First-principles data

a shorted capacitor of wurtzite Al0.67Sc0.33N (0001) on Pt(111) and under Zr-ended ZrN(111) (8 cation planes thick, ordered alloy with zigzag chains of the rarer cation, fcc Pt and rock-salt ZrN strained to fit the film, abrupt single-domain model, polarized away from the top interface) was studied in TASK on r2SCAN+rVV10 geometries (remark: the same calculation in HSE06 missed its lab check), where its conduction-band offset from the electrode Fermi level (P away from the interface) equals 1.28 eV, its electron barrier height for polarization directed toward the interface equals 2.75 eV, its p-type SBH (polarization away from the interface) equals 2.76 eV and its E_F − E_V at the interface that the polarisation points towards equals 1.29 eV.
a shorted capacitor of wurtzite Al0.75Y0.25N (0001) between Ta-ended TaC(111) electrodes (8 cation planes thick, ordered alloy with zigzag chains of the rarer cation, rock-salt TaC strained to fit the film, abrupt single-domain model) was studied in TASK on r2SCAN+rVV10 geometries (remark: the same calculation in HSE06 missed its lab check; the electrode is strained by up to 6.2%), where its conduction-band offset from the electrode Fermi level (P away from the interface) equals 1.53 eV, its electron barrier height for polarization directed toward the interface equals 1.83 eV, its p-type SBH (polarization away from the interface) equals 2.78 eV and its E_F − E_V at the interface that the polarisation points towards equals 2.48 eV.
the Pt(111)/wz-Al₀.₆₇Sc₀.₃₃N(0001)/Pt(111) heterostructure under short-circuit conditions (8 cation planes, ordered alloy with zigzag minority-cation chains, fcc Pt in-plane strained to the film, abrupt interfaces and one domain, metal atoms of the top electrode's first plane replaced by Ta, polarization pointing out of the film at the top interface) was studied in TASK on r2SCAN+rVV10 geometries (remark: the same calculation in HSE06 missed its lab check; an electrode reconstructed), where its conduction-band offset from the electrode Fermi level (P away from the interface) equals 2.36 eV, its electron barrier height for polarization directed toward the interface equals 2.20 eV, its p-type SBH (polarization away from the interface) equals 1.58 eV and its E_F − E_V at the interface that the polarisation points towards equals 1.74 eV.
Within PBEsol with a finer k-mesh on r2SCAN+rVV10 geometries, a RuAl/Hf₀.₅Zr₀.₅O₂/RuAl capacitor (polar Pca2_1 (001) film, (110) electrodes, short-circuited) (8 cation planes thick, ordered alloy, CsCl-type RuAl strained to fit the film, abrupt single-domain model, polarization counted from cubic fluorite, with 1/2 O removed for each outermost cation at its top interface, polarized away from the top interface) (remark: the same calculation in HSE06 missed its lab check) is found to have a conduction-band offset from the electrode Fermi level (P away from the interface) of 1.22 eV, an electron barrier height for polarization directed toward the interface of 1.55 eV, a p-type SBH (polarization away from the interface) of 2.84 eV and an E_F − E_V at the interface that the polarisation points towards of 2.50 eV.
a ferroelectric Pca2_1 Hf₀.₅Zr₀.₅O₂(001) film sandwiched between Mo(110) electrodes under short-circuit conditions (8 cation planes thick, ordered alloy, bcc Mo strained to fit the film, single domain, polarization counted from cubic fluorite, with Si in place of all the outermost cations at its top interface, polarized away from the top interface) was studied in TASK on r2SCAN+rVV10 geometries (remark: the same calculation in HSE06 missed its lab check), where its conduction-band offset from the electrode Fermi level (P away from the interface) equals 1.95 eV.
a metal-ferroelectric-metal stack of (001)-oriented P4mm BaTiO₃ and Pt(001) electrodes at zero bias (17 cation planes thick, ending in BaO, fcc Pt strained to fit the film, abrupt single-domain model, with La in place of all the outermost cations at its top interface, polarized away from the top interface, reached by spontaneous reversal from the opposite polarity) was studied in TASK on r2SCAN+rVV10 geometries (remark: the same calculation in HSE06 missed its lab check), where its conduction-band offset from the electrode Fermi level (P away from the interface) equals 1.27 eV, its electron barrier height for polarization directed toward the interface equals 1.44 eV, its p-type SBH (polarization away from the interface) equals 1.36 eV and its E_F − E_V at the interface that the polarisation points towards equals 1.19 eV.
Within PBEsol on r2SCAN+rVV10 geometries, a shorted capacitor of tetragonal (P4mm) BaTiO3 (001) between Fe(001) electrodes (16 cation planes thick, ending in TiO2 below and BaO above, bcc Fe strained to fit the film, abrupt single-domain model, polarized away from the top interface) (remark: the same calculation in HSE06 missed its lab check; carriers spilled into the film in r2SCAN+rVV10, so barriers and fields reflect a pinned band edge, not the interface) is found to have a conduction-band offset from the electrode Fermi level (P away from the interface) of -0.15 eV, an electron barrier height for polarization directed toward the interface of -0.15 eV, a p-type SBH (polarization away from the interface) of 1.98 eV and an E_F − E_V at the interface that the polarisation points towards of 1.98 eV.
Within LDA on r2SCAN+rVV10 geometries, a shorted capacitor of wurtzite Al0.67Sc0.33N (0001) on Mo(110) and under Ru(0001) (8 cation planes thick, ordered alloy with zigzag chains of the rarer cation, bcc Mo and hcp Ru strained to fit the film, abrupt single-domain model, polarized away from the top interface) (remark: the same calculation in HSE06 missed its lab check) is found to have a conduction-band offset from the electrode Fermi level (P away from the interface) of 1.23 eV, an electron barrier height for polarization directed toward the interface of 1.04 eV, a p-type SBH (polarization away from the interface) of 1.49 eV and an E_F − E_V at the interface that the polarisation points towards of 1.68 eV.
a shorted capacitor of wurtzite Al0.86B0.14N (0001) between N-ended VN(111) electrodes (8 cation planes thick, ordered alloy with zigzag chains of the rarer cation, rock-salt VN strained to fit the film, single domain) was studied in RPBE on r2SCAN+rVV10 geometries (remark: the same calculation in HSE06 missed its lab check; an electrode reconstructed; an interface reacted; sensitive to spin), where its conduction-band offset from the electrode Fermi level (P away from the interface) equals 3.37 eV, its electron barrier height for polarization directed toward the interface equals 3.17 eV, its p-type SBH (polarization away from the interface) equals 1.20 eV and its E_F − E_V at the interface that the polarisation points towards equals 1.39 eV.
Within RPBE on r2SCAN+rVV10 geometries, a shorted capacitor of polar (Pca21) Hf0.5Zr0.5O2 (001) between O-ended IrO2(100) electrodes (8 cation planes thick, ordered alloy, rutile IrO2 strained to fit the film, abrupt single-domain model, polarization counted from cubic fluorite, with 1/2 O added and 1/2 H added for each outermost cation at its top interface, polarized away from the top interface) (remark: the same calculation in HSE06 missed its lab check) is found to have a conduction-band offset from the electrode Fermi level (P away from the interface) of 3.41 eV, an electron barrier height for polarization directed toward the interface of 1.37 eV, a p-type SBH (polarization away from the interface) of 0.75 eV and an E_F − E_V at the interface that the polarisation points towards of 2.79 eV.
Within PBEsol with a finer k-mesh on r2SCAN+rVV10 geometries, a short-circuited TiN(111)/ZrO₂(001)/TiN(111) capacitor with a polar Pca2_1 film and Ti-terminated electrodes (8 cation planes thick, rock-salt TiN strained to fit the film, abrupt single-domain model, polarization counted from cubic fluorite, with 1/2 N added for each outermost cation at its top interface, polarized toward the top interface) (remark: the same calculation in HSE06 missed its lab check) is found to have a conduction-band offset from the electrode Fermi level (P away from the interface) of 0.79 eV, an electron barrier height for polarization directed toward the interface of 0.43 eV, a p-type SBH (polarization away from the interface) of 3.07 eV and an E_F − E_V at the interface that the polarisation points towards of 3.43 eV.
Within r2SCAN+rVV10, a shorted MIM structure with iridium-terminated IrAl(001) plates and a (001)-oriented P4mm PbZr₀.₅Ti₀.₅O₃ insulator (17 cation planes thick, ending in PbO, ordered alloy, CsCl-type IrAl strained to fit the film, abrupt single-domain model) (remark: the same calculation in HSE06 missed its lab check; the electrode is strained by up to 5.7%) is found to have a conduction-band offset from the electrode Fermi level (P away from the interface) of 1.13 eV, an electron barrier height for polarization directed toward the interface of 1.32 eV, a p-type SBH (polarization away from the interface) of 1.66 eV and an E_F − E_V at the interface that the polarisation points towards of 1.48 eV.
Within LDA on r2SCAN+rVV10 geometries, a shorted capacitor of wurtzite Zn0.67Mg0.33O (0001) between C-ended TaC(111) electrodes (8 cation planes thick, ordered alloy with zigzag chains of the rarer cation, rock-salt TaC strained to fit the film, abrupt single-domain model) (remark: the same calculation in HSE06 missed its lab check; a band edge is near the Fermi level in r2SCAN+rVV10, so carriers may spill into the film) is found to have a conduction-band offset from the electrode Fermi level (P away from the interface) of -0.97 eV, an electron barrier height for polarization directed toward the interface of 0.71 eV, a p-type SBH (polarization away from the interface) of 2.60 eV and an E_F − E_V at the interface that the polarisation points towards of 0.92 eV.
a shorted capacitor of polar (Pca21) Hf0.5Zr0.5O2 (001) between Cu(001) electrodes (8 cation planes thick, ordered alloy, fcc Cu strained to fit the film, abrupt single-domain model, polarization counted from cubic fluorite) was studied in self-consistent HSE06 on r2SCAN+rVV10 geometries (remark: the same calculation in HSE06 missed its lab check; a hybrid is unreliable in the metal), where its conduction-band offset from the electrode Fermi level (P away from the interface) equals 2.13 eV, its electron barrier height for polarization directed toward the interface equals 2.45 eV, its p-type SBH (polarization away from the interface) equals 3.63 eV and its E_F − E_V at the interface that the polarisation points towards equals 3.31 eV.
Within LDA on r2SCAN+rVV10 geometries, the Mo(110)/wz-Al₀.₆₇Sc₀.₃₃N(0001)/Mo(110) heterostructure under short-circuit conditions (8 cation planes thick, ordered alloy with zigzag chains of the rarer cation, bcc Mo strained to fit the film, abrupt single-domain model, with Nb in place of the metal of the electrode's first plane at its top interface, polarized away from the top interface) (remark: the same calculation in HSE06 missed its lab check) is found to have a conduction-band offset from the electrode Fermi level (P away from the interface) of 0.47 eV, an electron barrier height for polarization directed toward the interface of 1.15 eV, a p-type SBH (polarization away from the interface) of 2.35 eV and an E_F − E_V at the interface that the polarisation points towards of 1.68 eV.
a shorted capacitor of polar (Pca21) Hf0.5Zr0.5O2 (001) on Ti-ended TiN(111) and under Au(111) (8 cation planes thick, ordered alloy, rock-salt TiN and fcc Au strained to fit the film, abrupt single-domain model, polarization counted from cubic fluorite, polarized toward the top interface) was studied in RPBE on r2SCAN+rVV10 geometries (remark: the same calculation in HSE06 missed its lab check; an electrode reconstructed), where its conduction-band offset from the electrode Fermi level (P away from the interface) equals 1.14 eV, its electron barrier height for polarization directed toward the interface equals 3.18 eV, its p-type SBH (polarization away from the interface) equals 3.11 eV and its E_F − E_V at the interface that the polarisation points towards equals 1.06 eV.
a ferroelectric Pca2_1 Hf₀.₅Zr₀.₅O₂(001) film sandwiched between W(110) electrodes under short-circuit conditions (thickness: 8 cation planes, alloy: ordered, electrodes: bcc W strained to the film, model: abrupt, single-domain, P reference: cubic fluorite, top interface: 100% Sc on the outermost cation sites and 1/2 O removed per site, P direction: bottom to top) was studied in TASK on r2SCAN+rVV10 geometries (remark: the same calculation in HSE06 missed its lab check; the film became distorted at an interface), where its conduction-band offset from the electrode Fermi level (P away from the interface) equals 1.70 eV, its electron barrier height for polarization directed toward the interface equals 1.02 eV, its p-type SBH (polarization away from the interface) equals 3.63 eV and its E_F − E_V at the interface that the polarisation points towards equals 4.31 eV.
a short-circuited Rh(111)/Hf₀.₅Zr₀.₅O₂(111)/Rh(111) capacitor with the film in the ferroelectric Pca2_1 phase (6 cation planes thick, ordered alloy, fcc Rh strained to fit the film, abrupt single-domain model, polarization counted from cubic fluorite, with 1 O removed for each outermost cation at its top interface, polarized toward the top interface) was studied in HSE06 band edges on the r2SCAN+rVV10 line-up (remark: this method missed its lab check), where its conduction-band offset from the electrode Fermi level (P away from the interface) equals 2.32 eV, its electron barrier height for polarization directed toward the interface equals 1.77 eV, its p-type SBH (polarization away from the interface) equals 3.41 eV and its E_F − E_V at the interface that the polarisation points towards equals 3.96 eV.
a short-circuited Ir(111)/Hf₀.₅Zr₀.₅O₂(111)/Ir(111) capacitor with the film in the ferroelectric Pca2_1 phase (6 cation planes thick, ordered alloy, fcc Ir strained to fit the film, abrupt single-domain model, polarization counted from cubic fluorite, with 1/2 N added for each outermost cation at its top interface, polarized toward the top interface) was studied in HSE06 band edges on the r2SCAN+rVV10 line-up (remark: this method missed its lab check), where its conduction-band offset from the electrode Fermi level (P away from the interface) equals 2.57 eV, its electron barrier height for polarization directed toward the interface equals 2.72 eV, its p-type SBH (polarization away from the interface) equals 3.18 eV and its E_F − E_V at the interface that the polarisation points towards equals 3.03 eV.
Within spin-polarized r2SCAN+rVV10 on geometries relaxed without spin, a shorted capacitor of tetragonal (P4mm) PbZr0.5Ti0.5O3 (001) between Co-ended CoAl(001) electrodes (16 cation planes thick, ending in (Zr,Ti)O2 below and PbO above, ordered alloy, CsCl-type CoAl strained to fit the film, abrupt single-domain model, polarized away from the top interface) (remark: the same calculation in HSE06 missed its lab check; sensitive to spin; a band edge is near the Fermi level in r2SCAN+rVV10, so carriers may spill into the film) is found to have a conduction-band offset from the electrode Fermi level (P away from the interface) of 1.04 eV, an electron barrier height for polarization directed toward the interface of 0.16 eV, a p-type SBH (polarization away from the interface) of 1.78 eV and an E_F − E_V at the interface that the polarisation points towards of 2.67 eV.
a ferroelectric Pca2_1 HfO₂(111) film sandwiched between Ru(0001) electrodes under short-circuit conditions (6 cation planes thick, hcp Ru strained to fit the film, abrupt single-domain model, polarization counted from cubic fluorite, with 1/2 O removed and 1/2 N added for each outermost cation at its top interface, polarized away from the top interface) was studied in r2SCAN+rVV10 (remark: the same calculation in HSE06 missed its lab check), where its conduction-band offset from the electrode Fermi level (P away from the interface) equals 2.02 eV, its electron barrier height for polarization directed toward the interface equals 2.34 eV, its p-type SBH (polarization away from the interface) equals 2.94 eV and its E_F − E_V at the interface that the polarisation points towards equals 2.62 eV.
Within HSE06 band edges on the r2SCAN+rVV10 line-up, a ferroelectric Pca2_1 HfO₂(001) film sandwiched between Mo(110) electrodes under short-circuit conditions (8 cation planes thick, bcc Mo strained to fit the film, abrupt single-domain model, polarization counted from cubic fluorite, with 1/2 H added for each outermost cation at its top interface, polarized toward the top interface) (remark: this method missed its lab check) is found to have a conduction-band offset from the electrode Fermi level (P away from the interface) of 2.36 eV, an electron barrier height for polarization directed toward the interface of 2.68 eV, a p-type SBH (polarization away from the interface) of 3.79 eV and an E_F − E_V at the interface that the polarisation points towards of 3.47 eV.
Within r2SCAN+rVV10, a shorted capacitor of wurtzite Al0.67Sc0.33N (0001) on Al(111) and under Ru(0001) (8 cation planes thick, ordered alloy with zigzag chains of the rarer cation, fcc Al and hcp Ru strained to fit the film, abrupt single-domain model, polarized toward the top interface) (remark: the same calculation in HSE06 missed its lab check; an electrode reconstructed) is found to have a conduction-band offset from the electrode Fermi level (P away from the interface) of 1.10 eV, an electron barrier height for polarization directed toward the interface of 1.84 eV, a p-type SBH (polarization away from the interface) of 2.34 eV and an E_F − E_V at the interface that the polarisation points towards of 1.60 eV.
a short-circuited stack of SrO-ended SrRuO₃(001) bottom electrode, tetragonal P4mm BaTiO₃ (001) film and SrO-ended SrVO₃(001) top electrode (17 cation planes thick, ending in TiO2, cubic perovskite SrRuO3 and cubic perovskite SrVO3 strained to fit the film, abrupt single-domain model, polarized away from the top interface) was studied in PBEsol with a finer k-mesh on r2SCAN+rVV10 geometries (remark: the same calculation in HSE06 missed its lab check; sensitive to spin; a band edge is near the Fermi level in r2SCAN+rVV10, so carriers may spill into the film), where its conduction-band offset from the electrode Fermi level (P away from the interface) equals 0.44 eV, its electron barrier height for polarization directed toward the interface equals 0.05 eV, its p-type SBH (polarization away from the interface) equals 1.38 eV and its E_F − E_V at the interface that the polarisation points towards equals 1.77 eV.